At the HSE06 ΔSCF on r2SCAN geometries level, a metal with a share of the trapped electrons at interstitial H (charge -1; with two electrons trapped on metals) in amorphous phase of In-Ga-Zn-O with 3:1:1 cation stoichiometry (remark: not checked against measurements; a learned potential made the glass; without the cell's charged background, about 0.2 eV higher per unit of positive charge; most sites may ionize in a larger cell; some sites aren't minima in HSE06; some sites include a lasting rearrangement of the glass; most sites are probably less stable than at charge +1) shows an avg. ΔBE(Zn 2p) (8 Zn sites, vs. mean Zn BE of the defect-free film) of -0.10 eV, a min. ΔBE(Zn 2p) (8 Zn sites, vs. mean Zn BE of the defect-free film) of -0.44 eV and a maximum ΔE<sub>B</sub>(Zn 2p) over 8 Zn-occupied sites, referenced to the mean for Zn in the defect-free film of 0.18 eV. At the LAK ΔSCF on r2SCAN geometries level, a Zn atom (neighbours O at 1.85, 1.88, 2.13 and 2.25 Å; nearest metal Ga at 3.03 Å; 2.21 Å from the defect) at an O vacancy (charge +2; the missing O was bonded to 2 Ga and 2 Zn; nearest metals Ga at 2.1 Å, Zn at 2.2 Å, Zn at 2.5 Å, Ga at 2.6 Å and Ga at 3.4 Å) in amorphous In-Ga-Zn oxide (In:Ga:Zn = 1:2:1) (remark: not checked against measurements; a learned potential made the glass; without the cell's charged background, about 0.2 eV higher per unit of positive charge) shows a Zn 2p XPS binding energy shift vs. the mean over Zn atoms in the defect-free film of 0.68 eV. According to LAK ΔSCF on r2SCAN geometries, a Zn atom (with a share of the trapped electrons; neighbours O at 1.96, 1.96 and 2.19 Å; nearest metal Ga at 2.51 Å; 1.58 Å from the defect) at an O vacancy holding one H (charge -1; as H on metal; the missing O was bonded to 1 Ga and 2 Zn; nearest metals Zn at 1.6 Å, Ga at 1.7 Å, Zn at 2.1 Å, Zn at 3.2 Å and Ga at 3.3 Å) in amorphous phase of In-Ga-Zn-O with 1:1:2 cation stoichiometry (remark: not checked against measurements; a learned potential made the glass; it may ionize in a larger cell; metals trap two of the electrons, and in HSE06 such forms are almost never as stable as charge +1; without the cell's charged background, about 0.2 eV higher per unit of positive charge) has a Zn 2p XPS binding energy shift vs. the mean over Zn atoms in the defect-free film of -0.48 eV. According to r2SCAN ΔSCF, a Zn atom (with a share of the trapped electrons; neighbours O at 1.94 and 2.05 Å; H at 1.69 Å; nearest metal Ga at 2.46 Å; 1.45 Å from the defect) at an O vacancy with one H 2.2 Å away (charge -1; as H on metal; the missing O was bonded to 1 In, 1 Ga and 2 Zn; the metals nearest to the vacant site are Zn at 1.4 Å, Ga at 1.5 Å, Zn at 2.0 Å, In at 2.4 Å and Zn at 3.4 Å) in amorphous phase of In-Ga-Zn-O with 4:2:3 cation stoichiometry (remark: not checked against measurements; a learned potential made the glass; it may ionize in a larger cell; metals trap two of the electrons, and in HSE06 such forms are almost never as stable as charge +1; without the cell's charged background, about 0.2 eV higher per unit of positive charge) has a Zn 2p XPS binding energy shift vs. the mean over Zn atoms in the defect-free film of 0.14 eV.